First-principles data

Q: What does r2SCAN+rVV10 give for a full inhibitor layer of 1,2,4-triazole (bound by triazole + OH* → C2H2N3* + H2O) on amorphous SiO₂ with 4.1 OH per 100 Å² of surface (grafting density 3.4 molecules/nm², 1.45 nm² simulation cell) (remark: one patch of a glass that a learned potential made; the full layer is unfavourable at 200 °C and 100 Pa; the slab has a lower form; this layer may not form)?
A: The mean interatomic distance of the N-Si bonds to the surface is 1.75 Å, the mean charge of a molecule's largest adsorbed fragment from Bader analysis is -0.81 e and the dipole moment change per cell with respect to the uninhibited surface (positive end outward = positive) is -0.50 e Å.